Computed values

crystal & symmetry & theory & result \\
\hline
YSc2 & Cmcm & r²SCAN & computed energy gap 0.00 eV \\
rubidium mercury manganese chloride Rb3Hg2MnCl9 & P-3m1 & r²SCAN+U+rVV10 & mean Rb Bader volume 29.6 Å^3; mean Hg Bader volume 18.7 Å^3; mean Mn Bader volume 10.8 Å^3; mean Cl Bader volume 30.9 Å^3 \\
Al2FeCa2Si3O13 & P2_1/m & r²SCAN+U & m_e* along a 46 m_e \\
NiPt5 intermetallic & P4/mmm & r²SCAN & Ni 3d electron count per atom (filled states) 8.7; occupied Ni 3d band centre relative to E_F -2.27 eV; Pt 5d electron count per atom (filled states) 8.9; occupied Pt 5d band centre relative to E_F -3.43 eV \\
ThNH & F-43m & r²SCAN shifted to the HSE06 gap & refractive index in the long-wavelength limit 2.54; high-frequency dielectric constant 6.43; refractive index at a wavelength of 589 nm 2.66; Abbe's number 16; E_onset (direct absorption, α = 1/μm) 4.25 eV; computed absorption onset relative to the band gap 0.83 eV \\
HfAsTe & Immm & r²SCAN & shear modulus 64.2 GPa; Young modulus 154 GPa; Poisson's ratio (μ) 0.20; calculated density 9.37 g/cc; K 84.4 GPa; A^U 0.25 \\
LaNiIrSnP & P4/nmm & r²SCAN & ε″ (interband, 3 eV) 13; ε″ (interband, 5 eV) 9.9 \\
Ca3Ir4Ge13 & Pm-3n & r²SCAN & avg. Bader charge (Ca) 1.40 e; avg. Bader charge (Ir) -1.17 e; avg. Bader charge (Ge) 0.04 e \\